MgYScHfO6 in R3, (0001)-plane biaxial strain: -3.6%
functional: DD-r²SCANH
theoretical smallest direct gap: 7.591 eV

Zn2OS in I-42d, -3.6% biaxial strain in the (100) plane
functional: HSE06 hybrid DFT
theoretical smallest direct gap: 2.578 eV

NaGaH4 in Cmcm
functional: HSE06 hybrid DFT
theoretical smallest direct gap: 6.217 eV

anti-Ruddlesden-Popper Ca4P2O
functional: DD-RSH-CAM
theoretical smallest direct gap: 2.548 eV